## 2D SnSiS2 (SnS prototype), top Si+S, bottom Sn+S, paraelectric phase, fully relaxed
PBEsol results
remark: not checked against measurements; the gap closes away from the polar form, so it's sensitive to the k-mesh
energy relative to the polar form: 160.22 meV per 4-atom cell

## an SnS-type monolayer of SnSiSSe (Si and S above, Sn and Se below), in a form with no polar shift, on its own relaxed lattice
LDA results
remark: not checked against measurements; the gap closes away from the polar form, so it's sensitive to the k-mesh
energy relative to the polar form: 242.42 meV per 4-atom cell

## monolayer SnTe in the SnS structure, at +2% strain along the armchair axis with the other axis held, in a form that is relaxed from a start with the two planes slid opposite ways, and the metals close together between the chalcogens, on the polar form's lattice
r²SCAN results
remark: not checked against measurements
energy relative to the polar form: 102.24 meV per 4-atom cell

## single layer of SnS-type PbSnSSe with Sn and Se in the upper sublayer and Pb and S in the lower sublayer, with no polar displacement, on the polar form's lattice
LDA results
remark: not checked against measurements; it has no polar well
energy relative to the polar form: 0.01 meV per 4-atom cell